Calculated properties

Q: What does PBE0 give for Mg4TeS2Se (Pmm2)?
A: The theoretical Eg is 3.26 eV.

Q: What does HSE12s give for C1 Ge1 Si8 (R3m) (ε_biax = +1.5% in the (101̄0) plane)?
A: The strain energy is 5.825 meV/atom and the direction-averaged in-plane stress σip (positive for tension) is 3.390 GPa.

Q: What does r²SCAN+SOC give for Cd3 S1 Te2 (P6₃mc)?
A: The formation enthalpy is -0.60 eV per atom.

Task: estimate the PBEsol+D3(BJ) result for Cd7 S2 Se2 Te3 (R3m) (remark: doubtful: it includes the strain energy of another functional's geometry).
Answer: formation enthalpy -0.38 eV per atom

Q: What does PET-OMAD-S+D3(BJ) (machine-learned potential) give for zirconium disulfide (R3̄m) (at a pressure of 0.5 GPa)?
A: The mean atomic volume is 20.7 Å^3/atom.

Task: estimate the DFT-HSE06 result for Pd4 Ru2 Sc3 Zr3 (I4/mmm) (ε_biax = +0.8% in the (110) plane).
Answer: mean atomic volume 17.9 Å^3/atom

Task: estimate the HISS+SOC result for Cd1 Cu2 S1 Sn1 Te3 (Cm) (at a pressure of 0.5 GPa).
Answer: mean atomic volume 27.4 Å^3/atom

Task: estimate the DFT-r2SCAN result for C3 Nb1 Ti2 W3 (P3m1).
Answer: electron-phonon resistivity at 300 K 31.1 μΩ cm

Task: estimate the PET-OMat-S (machine-learned potential) result for Co2TaSi2 (Fmmm).
Answer: maximum zone-centre vibrational frequency of the computational cell 541.5 1/cm

Q: What does DFT-PBEsol give for N6 Ti1 Zr5 (P6̄m2)?
A: The mean atomic volume is 11.4 Å^3/atom.

When Au2Mn (tetragonal, I4/mmm) is measured, the saturation moment per atom is 1.16 μB (in a saturating field, field-induced ferromagnetic state, extrapolated to infinite field and 0 K, magnetization).
Task: estimate the DFT-PBEsol result for Au2Mn (C2/m).
Answer: magnetization M 1.31 Bohr magnetons per atom

Task: estimate the DFT-PBEsol result for C1 Mo1 V1 (P31m).
Answer: electron-phonon resistivity at 300 K 36.5 μΩ cm

Task: estimate the DFT-r2SCAN result for marcasite-type ruthenium diarsenide (Pnnm) (+3% [001] uniaxial strain) (remark: without LO-TO splitting).
Answer: ω_max(Γ) 300 1/cm

Q: What does SOGGA11 give for As4 Hg1 Sr4 Zn3 (P1)?
A: The formation enthalpy is -0.84 eV per atom.

Q: What does HSEsol give for C4 Ca1 Y1 (Cmmm)?
A: The theoretical Eg is 0.00 eV.

Task: estimate the DFT (LDA) result for trichromium silicide (Pm3̄n) (remark: without LO-TO splitting).
Answer: ω_max(Γ) 434 1/cm